Computed values

1. non-crystalline In–Ga–Zn oxide with [In]:[Ga]:[Zn] = 2:1:1, O atom (of those within 4 Å) whose 1s level changes most at an O vacancy (charge +2): LAK on r2SCAN geometries (remark: such values missed their lab check; a learned potential made the glass; some sites aren't minima in HSE06; some sites include a lasting rearrangement of the glass) size of the quadrupole coupling C_Q of ¹⁷O (mean over the 3 sites where it's bonded to 2 In and 2 Zn) 2.79 MHz, size of the quadrupole coupling C_Q of ¹⁷O (mean over the 5 sites where it's bonded to 1 In, 1 Ga and 1 Zn) 4.11 MHz
2. non-crystalline In–Ga–Zn oxide with [In]:[Ga]:[Zn] = 4:1:1, O atom (of those within 4 Å) whose 1s level changes most at an O vacancy holding two H (charge 0): LAK on r2SCAN geometries (remark: such values missed their lab check; a learned potential made the glass; some sites include a lasting rearrangement of the glass) size of the quadrupole coupling C_Q of ¹⁷O (mean over 4 sites) 3.46 MHz, size of the quadrupole coupling C_Q of ¹⁷O (lowest of 4 sites) 2.48 MHz, size of the quadrupole coupling C_Q of ¹⁷O (highest of 4 sites) 4.02 MHz, scatter (1σ) of the size of the quadrupole coupling C_Q of ¹⁷O (over 4 sites) 0.73 MHz
3. non-crystalline In–Ga–Zn oxide with [In]:[Ga]:[Zn] = 1:1:2, O atom (of those within 4 Å) whose 1s level changes most at an O vacancy holding one H (charge +1): LAK on r2SCAN geometries (remark: such values missed their lab check; a learned potential made the glass; some sites include a lasting rearrangement of the glass) size of the quadrupole coupling C_Q of ¹⁷O (mean over 17 sites) 3.45 MHz, size of the quadrupole coupling C_Q of ¹⁷O (lowest of 17 sites) 1.67 MHz, size of the quadrupole coupling C_Q of ¹⁷O (highest of 17 sites) 5.61 MHz, scatter (1σ) of the size of the quadrupole coupling C_Q of ¹⁷O (over 17 sites) 1.27 MHz
4. a-InZnO (In:Zn = 1:2), O atom (of those within 4 Å) whose 1s level changes most at interstitial H (charge -1): LAK on r2SCAN geometries (remark: such values missed their lab check; a learned potential made the glass; some sites may ionize in a larger cell; some sites aren't minima in HSE06; some sites include a lasting rearrangement of the glass; most sites probably have a lower form) size of the quadrupole coupling C_Q of ¹⁷O (mean over 8 sites) 2.54 MHz, size of the quadrupole coupling C_Q of ¹⁷O (lowest of 8 sites) 1.05 MHz, size of the quadrupole coupling C_Q of ¹⁷O (highest of 8 sites) 4.54 MHz, scatter (1σ) of the size of the quadrupole coupling C_Q of ¹⁷O (over 8 sites) 1.06 MHz
5. amorphous In-Ga-Zn oxide (In:Ga:Zn = 3:1:1), O atom (of those within 4 Å) whose 1s level changes most at an O vacancy holding two H (charge 0): LAK on r2SCAN geometries (remark: such values missed their lab check; a learned potential made the glass) size of the quadrupole coupling C_Q of ¹⁷O (mean over 4 sites) 3.95 MHz, size of the quadrupole coupling C_Q of ¹⁷O (lowest of 4 sites) 2.62 MHz, size of the quadrupole coupling C_Q of ¹⁷O (highest of 4 sites) 5.36 MHz, scatter (1σ) of the size of the quadrupole coupling C_Q of ¹⁷O (over 4 sites) 1.38 MHz
6. non-crystalline In–Ga–Zn oxide with [In]:[Ga]:[Zn] = 10:1:1, O atom (of those within 4 Å) whose 1s level changes most at interstitial H (charge -1): r2SCAN (remark: such values missed their lab check; a learned potential made the glass; some sites include a lasting rearrangement of the glass; most sites probably have a lower form) size of the quadrupole coupling C_Q of ¹⁷O (mean over the 3 sites where it's bonded to 4 In) 1.82 MHz
7. a-InGaO (In:Ga = 1:2), hydroxyl's O at interstitial H (charge -1; with two electrons trapped on metals): r2SCAN (remark: such values missed their lab check; a learned potential made the glass; some sites may ionize in a larger cell; most sites include a lasting rearrangement of the glass; most sites are probably less stable than at charge +1) size of the quadrupole coupling C_Q of ¹⁷O (mean over 8 sites) 5.88 MHz, size of the quadrupole coupling C_Q of ¹⁷O (lowest of 8 sites) 4.69 MHz, size of the quadrupole coupling C_Q of ¹⁷O (highest of 8 sites) 6.74 MHz, scatter (1σ) of the size of the quadrupole coupling C_Q of ¹⁷O (over 8 sites) 0.70 MHz
8. amorphous InGaZnO4 of low density (5.53 g/cm³), O atom (of those within 4 Å) whose 1s level changes most at an O vacancy holding two H (charge 0): HSE06 on r2SCAN geometries (remark: such values missed their lab check; a learned potential made the glass; some sites aren't minima in HSE06; some sites include a lasting rearrangement of the glass) size of the quadrupole coupling C_Q of ¹⁷O (mean over 8 sites) 4.24 MHz, size of the quadrupole coupling C_Q of ¹⁷O (lowest of 8 sites) 2.36 MHz, size of the quadrupole coupling C_Q of ¹⁷O (highest of 8 sites) 5.96 MHz, scatter (1σ) of the size of the quadrupole coupling C_Q of ¹⁷O (over 8 sites) 1.32 MHz
9. amorphous Ga-Zn oxide (Ga:Zn = 5:1), O atom (of those within 4 Å) whose 1s level changes most at an O vacancy (charge 0): HSE06 on r2SCAN geometries (remark: such values missed their lab check; a learned potential made the glass) size of the quadrupole coupling C_Q of ¹⁷O (mean over 7 sites) 4.77 MHz, size of the quadrupole coupling C_Q of ¹⁷O (lowest of 7 sites) 2.46 MHz, size of the quadrupole coupling C_Q of ¹⁷O (highest of 7 sites) 5.77 MHz, scatter (1σ) of the size of the quadrupole coupling C_Q of ¹⁷O (over 7 sites) 1.19 MHz
10. non-crystalline In–Ga–Zn oxide with [In]:[Ga]:[Zn] = 3:1:2, hydroxyl's O at interstitial H (charge +1): r2SCAN (remark: such values missed their lab check; a learned potential made the glass; some sites aren't minima in HSE06; some sites include a lasting rearrangement of the glass) size of the quadrupole coupling C_Q of ¹⁷O (mean over 22 sites) 5.37 MHz, size of the quadrupole coupling C_Q of ¹⁷O (lowest of 22 sites) 2.44 MHz, size of the quadrupole coupling C_Q of ¹⁷O (highest of 22 sites) 6.91 MHz, scatter (1σ) of the size of the quadrupole coupling C_Q of ¹⁷O (over 22 sites) 1.10 MHz, size of the quadrupole coupling C_Q of ¹⁷O (mean over the 3 sites where it's bonded to 2 In) 5.69 MHz, size of the quadrupole coupling C_Q of ¹⁷O (mean over the 7 sites where it's bonded to 2 In and 1 Zn) 5.42 MHz
11. non-crystalline In–Ga–Zn oxide with [In]:[Ga]:[Zn] = 1:3:6, hydroxyl's O at interstitial H (charge +1): r2SCAN (remark: such values missed their lab check; a learned potential made the glass; some sites aren't minima in HSE06; some sites include a lasting rearrangement of the glass) size of the quadrupole coupling C_Q of ¹⁷O (mean over 15 sites) 5.42 MHz, size of the quadrupole coupling C_Q of ¹⁷O (lowest of 15 sites) 2.62 MHz, size of the quadrupole coupling C_Q of ¹⁷O (highest of 15 sites) 7.36 MHz, scatter (1σ) of the size of the quadrupole coupling C_Q of ¹⁷O (over 15 sites) 1.48 MHz, size of the quadrupole coupling C_Q of ¹⁷O (mean over the 3 sites where it's bonded to 1 Ga and 1 Zn) 6.51 MHz, size of the quadrupole coupling C_Q of ¹⁷O (mean over the 3 sites where it's bonded to 1 In and 2 Zn) 4.50 MHz
12. non-crystalline In–Ga–Zn oxide with [In]:[Ga]:[Zn] = 2:3:1, O atom (of those within 4 Å) whose 1s level changes most at an O vacancy holding one H (charge +1): LAK on r2SCAN geometries (remark: such values missed their lab check; a learned potential made the glass; some sites include a lasting rearrangement of the glass) size of the quadrupole coupling C_Q of ¹⁷O (mean over 6 sites) 5.06 MHz, size of the quadrupole coupling C_Q of ¹⁷O (lowest of 6 sites) 4.42 MHz, size of the quadrupole coupling C_Q of ¹⁷O (highest of 6 sites) 5.61 MHz, scatter (1σ) of the size of the quadrupole coupling C_Q of ¹⁷O (over 6 sites) 0.40 MHz
13. amorphous In-Ga oxide (In:Ga = 3:1), O atom (of those within 4 Å) whose 1s level changes most at an O vacancy (charge +2): LAK on r2SCAN geometries (remark: such values missed their lab check; a learned potential made the glass; some sites include a lasting rearrangement of the glass) size of the quadrupole coupling C_Q of ¹⁷O (mean over the 4 sites where it's bonded to 4 In) 2.93 MHz
14. a-InZnO (In:Zn = 1:1), O atom (of those within 4 Å) whose 1s level changes most at an O vacancy (charge +2): HSE06 on r2SCAN geometries (remark: such values missed their lab check; a learned potential made the glass; some sites aren't minima in HSE06; some sites include a lasting rearrangement of the glass) size of the quadrupole coupling C_Q of ¹⁷O (mean over 16 sites) 3.15 MHz, size of the quadrupole coupling C_Q of ¹⁷O (lowest of 16 sites) 1.48 MHz, size of the quadrupole coupling C_Q of ¹⁷O (highest of 16 sites) 6.73 MHz, scatter (1σ) of the size of the quadrupole coupling C_Q of ¹⁷O (over 16 sites) 1.35 MHz, size of the quadrupole coupling C_Q of ¹⁷O (mean over the 6 sites where it's bonded to 2 In and 2 Zn) 2.72 MHz, size of the quadrupole coupling C_Q of ¹⁷O (mean over the 4 sites where it's bonded to 3 In and 1 Zn) 2.26 MHz
15. a-InGaO (In:Ga = 1:1), hydroxyl's O at interstitial H (charge -1; with two electrons trapped on metals): LAK on r2SCAN geometries (remark: such values missed their lab check; a learned potential made the glass; some sites may ionize in a larger cell; some sites aren't minima in HSE06; most sites include a lasting rearrangement of the glass; most sites are probably less stable than at charge +1) size of the quadrupole coupling C_Q of ¹⁷O (mean over the 3 sites where it's bonded to 1 In and 1 Ga) 6.34 MHz, size of the quadrupole coupling C_Q of ¹⁷O (mean over the 3 sites where it's bonded to 1 In and 2 Ga) 4.96 MHz
16. non-crystalline In–Ga–Zn oxide with [In]:[Ga]:[Zn] = 1:1:4, O atom (of those within 4 Å) whose 1s level changes most at an O vacancy holding one H (charge +1): HSE06 on r2SCAN geometries (remark: such values missed their lab check; a learned potential made the glass; some sites include a lasting rearrangement of the glass) size of the quadrupole coupling C_Q of ¹⁷O (mean over 12 sites) 3.04 MHz, size of the quadrupole coupling C_Q of ¹⁷O (lowest of 12 sites) 1.09 MHz, size of the quadrupole coupling C_Q of ¹⁷O (highest of 12 sites) 5.79 MHz, scatter (1σ) of the size of the quadrupole coupling C_Q of ¹⁷O (over 12 sites) 1.47 MHz, size of the quadrupole coupling C_Q of ¹⁷O (mean over the 3 sites where it's bonded to 1 Ga and 3 Zn) 3.18 MHz, size of the quadrupole coupling C_Q of ¹⁷O (mean over the 3 sites where it's bonded to 2 In and 2 Zn) 2.52 MHz
17. non-crystalline In–Ga–Zn oxide with [In]:[Ga]:[Zn] = 2:1:3, O atom (of those within 4 Å) whose 1s level changes most at an O vacancy (charge +2): r2SCAN (remark: such values missed their lab check; a learned potential made the glass; some sites include a lasting rearrangement of the glass) size of the quadrupole coupling C_Q of ¹⁷O (mean over 8 sites) 2.29 MHz, size of the quadrupole coupling C_Q of ¹⁷O (lowest of 8 sites) 1.38 MHz, size of the quadrupole coupling C_Q of ¹⁷O (highest of 8 sites) 4.36 MHz, scatter (1σ) of the size of the quadrupole coupling C_Q of ¹⁷O (over 8 sites) 1.05 MHz
18. amorphous Ga-Zn oxide (Ga:Zn = 1:1), hydroxyl's O at interstitial H (charge +1): LAK on r2SCAN geometries (remark: such values missed their lab check; a learned potential made the glass; some sites include a lasting rearrangement of the glass) size of the quadrupole coupling C_Q of ¹⁷O (mean over 7 sites) 5.78 MHz, size of the quadrupole coupling C_Q of ¹⁷O (lowest of 7 sites) 4.23 MHz, size of the quadrupole coupling C_Q of ¹⁷O (highest of 7 sites) 7.04 MHz, scatter (1σ) of the size of the quadrupole coupling C_Q of ¹⁷O (over 7 sites) 0.99 MHz
19. a-GaZnO (Ga:Zn = 2:1), O atom (of those within 4 Å) whose 1s level changes most at an O vacancy holding one H (charge +1): HSE06 on r2SCAN geometries (remark: such values missed their lab check; a learned potential made the glass; some sites include a lasting rearrangement of the glass) size of the quadrupole coupling C_Q of ¹⁷O (mean over 6 sites) 4.90 MHz, size of the quadrupole coupling C_Q of ¹⁷O (lowest of 6 sites) 2.53 MHz, size of the quadrupole coupling C_Q of ¹⁷O (highest of 6 sites) 6.65 MHz, scatter (1σ) of the size of the quadrupole coupling C_Q of ¹⁷O (over 6 sites) 1.71 MHz
20. am-Ga2O3, O atom (of those within 4 Å) whose 1s level changes most at an O vacancy (charge 0): r2SCAN (remark: such values missed their lab check; a learned potential made the glass; some sites include a lasting rearrangement of the glass) size of the quadrupole coupling C_Q of ¹⁷O (mean over 17 sites) 5.36 MHz, size of the quadrupole coupling C_Q of ¹⁷O (lowest of 17 sites) 3.36 MHz, size of the quadrupole coupling C_Q of ¹⁷O (highest of 17 sites) 7.29 MHz, scatter (1σ) of the size of the quadrupole coupling C_Q of ¹⁷O (over 17 sites) 1.04 MHz, size of the quadrupole coupling C_Q of ¹⁷O (mean over the 12 sites where it's bonded to 3 Ga) 5.85 MHz, size of the quadrupole coupling C_Q of ¹⁷O (mean over the 3 sites where it's bonded to 4 Ga) 3.68 MHz
21. non-crystalline In–Ga–Zn oxide with [In]:[Ga]:[Zn] = 5:1:6, hydroxyl's O at an O vacancy holding two H (charge +2): r2SCAN (remark: such values missed their lab check; a learned potential made the glass; some sites include a lasting rearrangement of the glass) size of the quadrupole coupling C_Q of ¹⁷O (mean over 4 sites) 3.41 MHz, size of the quadrupole coupling C_Q of ¹⁷O (lowest of 4 sites) 2.70 MHz, size of the quadrupole coupling C_Q of ¹⁷O (highest of 4 sites) 3.79 MHz, scatter (1σ) of the size of the quadrupole coupling C_Q of ¹⁷O (over 4 sites) 0.51 MHz
22. amorphous In-Ga-Zn oxide (In:Ga:Zn = 5:1:3), O atom (of those within 4 Å) whose 1s level changes most at an O vacancy holding two H (charge 0): LAK on r2SCAN geometries (remark: such values missed their lab check; a learned potential made the glass; some sites include a lasting rearrangement of the glass) size of the quadrupole coupling C_Q of ¹⁷O (mean over 4 sites) 2.85 MHz, size of the quadrupole coupling C_Q of ¹⁷O (lowest of 4 sites) 1.80 MHz, size of the quadrupole coupling C_Q of ¹⁷O (highest of 4 sites) 4.51 MHz, scatter (1σ) of the size of the quadrupole coupling C_Q of ¹⁷O (over 4 sites) 1.27 MHz
23. a-GaZnO (Ga:Zn = 1:2), O atom (of those within 4 Å) whose 1s level changes most at an O vacancy holding one H (charge +1): r2SCAN (remark: such values missed their lab check; a learned potential made the glass; some sites include a lasting rearrangement of the glass) size of the quadrupole coupling C_Q of ¹⁷O (mean over 5 sites) 3.36 MHz, size of the quadrupole coupling C_Q of ¹⁷O (lowest of 5 sites) 1.63 MHz, size of the quadrupole coupling C_Q of ¹⁷O (highest of 5 sites) 5.98 MHz, scatter (1σ) of the size of the quadrupole coupling C_Q of ¹⁷O (over 5 sites) 1.82 MHz
24. a-InGaO (In:Ga = 1:5), O atom (of those within 4 Å) whose 1s level changes most at an O vacancy (charge +2): HSE06 on r2SCAN geometries (remark: such values missed their lab check; a learned potential made the glass; some sites aren't minima in HSE06; some sites include a lasting rearrangement of the glass) size of the quadrupole coupling C_Q of ¹⁷O (mean over 8 sites) 5.41 MHz, size of the quadrupole coupling C_Q of ¹⁷O (lowest of 8 sites) 2.96 MHz, size of the quadrupole coupling C_Q of ¹⁷O (highest of 8 sites) 7.27 MHz, scatter (1σ) of the size of the quadrupole coupling C_Q of ¹⁷O (over 8 sites) 1.60 MHz
25. amorphous In-Zn oxide (In:Zn = 1:5), O atom (of those within 4 Å) whose 1s level changes most at an O vacancy holding one H (charge -1; with two electrons trapped on metals): LAK on r2SCAN geometries (remark: such values missed their lab check; a learned potential made the glass; most sites may ionize in a larger cell; most sites are probably less stable than at charge +1) size of the quadrupole coupling C_Q of ¹⁷O (mean over 5 sites) 1.92 MHz, size of the quadrupole coupling C_Q of ¹⁷O (lowest of 5 sites) 0.90 MHz, size of the quadrupole coupling C_Q of ¹⁷O (highest of 5 sites) 3.20 MHz, scatter (1σ) of the size of the quadrupole coupling C_Q of ¹⁷O (over 5 sites) 0.87 MHz
26. non-crystalline In–Ga–Zn oxide with [In]:[Ga]:[Zn] = 2:1:2, O atom (of those within 4 Å) whose 1s level changes most at interstitial H (charge -1): r2SCAN (remark: such values missed their lab check; a learned potential made the glass; some sites aren't minima in HSE06; some sites include a lasting rearrangement of the glass; most sites probably have a lower form) size of the quadrupole coupling C_Q of ¹⁷O (mean over 16 sites) 3.52 MHz, size of the quadrupole coupling C_Q of ¹⁷O (lowest of 16 sites) 1.98 MHz, size of the quadrupole coupling C_Q of ¹⁷O (highest of 16 sites) 5.51 MHz, scatter (1σ) of the size of the quadrupole coupling C_Q of ¹⁷O (over 16 sites) 0.99 MHz, size of the quadrupole coupling C_Q of ¹⁷O (mean over the 3 sites where it's bonded to 3 In) 4.96 MHz, size of the quadrupole coupling C_Q of ¹⁷O (mean over the 3 sites where it's bonded to 1 In, 1 Ga and 1 Zn) 3.94 MHz
27. non-crystalline In–Ga–Zn oxide with [In]:[Ga]:[Zn] = 4:2:3, O atom (of those within 4 Å) whose 1s level changes most at an O vacancy (charge 0): HSE06 on r2SCAN geometries (remark: such values missed their lab check; a learned potential made the glass; some sites may ionize in a larger cell; some sites include a lasting rearrangement of the glass) size of the quadrupole coupling C_Q of ¹⁷O (mean over 19 sites) 3.63 MHz, size of the quadrupole coupling C_Q of ¹⁷O (lowest of 19 sites) 1.83 MHz, size of the quadrupole coupling C_Q of ¹⁷O (highest of 19 sites) 5.39 MHz, scatter (1σ) of the size of the quadrupole coupling C_Q of ¹⁷O (over 19 sites) 1.12 MHz, size of the quadrupole coupling C_Q of ¹⁷O (mean over the 3 sites where it's bonded to 3 In and 1 Zn) 2.74 MHz, size of the quadrupole coupling C_Q of ¹⁷O (mean over the 3 sites where it's bonded to 1 In, 1 Ga and 1 Zn) 4.71 MHz
28. non-crystalline In–Ga–Zn oxide with [In]:[Ga]:[Zn] = 1:2:1, O atom (of those within 4 Å) whose 1s level changes most at interstitial H (charge -1): HSE06 on r2SCAN geometries (remark: such values missed their lab check; a learned potential made the glass; most sites include a lasting rearrangement of the glass; most sites probably have a lower form) size of the quadrupole coupling C_Q of ¹⁷O (mean over 15 sites) 3.88 MHz, size of the quadrupole coupling C_Q of ¹⁷O (lowest of 15 sites) 2.75 MHz, size of the quadrupole coupling C_Q of ¹⁷O (highest of 15 sites) 5.66 MHz, scatter (1σ) of the size of the quadrupole coupling C_Q of ¹⁷O (over 15 sites) 0.90 MHz
29. a-InZnO (In:Zn = 2:1), O atom (of those within 4 Å) whose 1s level changes most at an O vacancy holding one H (charge +1): HSE06 on r2SCAN geometries (remark: such values missed their lab check; a learned potential made the glass; some sites include a lasting rearrangement of the glass) size of the quadrupole coupling C_Q of ¹⁷O (mean over 6 sites) 3.35 MHz, size of the quadrupole coupling C_Q of ¹⁷O (lowest of 6 sites) 1.80 MHz, size of the quadrupole coupling C_Q of ¹⁷O (highest of 6 sites) 5.77 MHz, scatter (1σ) of the size of the quadrupole coupling C_Q of ¹⁷O (over 6 sites) 1.59 MHz
30. a-InGaO (In:Ga = 2:1), O atom (of those within 4 Å) whose 1s level changes most at interstitial H (charge -1): LAK on r2SCAN geometries (remark: such values missed their lab check; a learned potential made the glass; some sites include a lasting rearrangement of the glass; most sites probably have a lower form) size of the quadrupole coupling C_Q of ¹⁷O (mean over 8 sites) 4.01 MHz, size of the quadrupole coupling C_Q of ¹⁷O (lowest of 8 sites) 2.19 MHz, size of the quadrupole coupling C_Q of ¹⁷O (highest of 8 sites) 5.54 MHz, scatter (1σ) of the size of the quadrupole coupling C_Q of ¹⁷O (over 8 sites) 1.03 MHz
31. amorphous In2O3, O atom (of those within 4 Å) whose 1s level changes most at an O vacancy (charge +2): r2SCAN (remark: such values missed their lab check; a learned potential made the glass; some sites aren't minima in HSE06; some sites include a lasting rearrangement of the glass) size of the quadrupole coupling C_Q of ¹⁷O (mean over 16 sites) 3.36 MHz, size of the quadrupole coupling C_Q of ¹⁷O (lowest of 16 sites) 1.46 MHz, size of the quadrupole coupling C_Q of ¹⁷O (highest of 16 sites) 6.19 MHz, scatter (1σ) of the size of the quadrupole coupling C_Q of ¹⁷O (over 16 sites) 1.49 MHz, size of the quadrupole coupling C_Q of ¹⁷O (mean over the 9 sites where it's bonded to 3 In) 4.29 MHz, size of the quadrupole coupling C_Q of ¹⁷O (mean over the 7 sites where it's bonded to 4 In) 2.16 MHz